formula  system  functional  remark  equilibrium charge state with EF = E_VBM of GaAs [e]  q(EF = E_CBM), GaAs [e]
As dangling bond (backed by three Ga) with added OH near the interface of HfO2 on GaAs(110)  1.1 Å into the GaAs from interface 2, the lower (110) face of GaAs against HfO2  TASK  one site in one model; shallow levels aren't counted; a lower structure may be missing; the passivant doesn't stay bonded at the defect; the defect moves or rebonds away from this site; its depth differs with its charge  -1  -2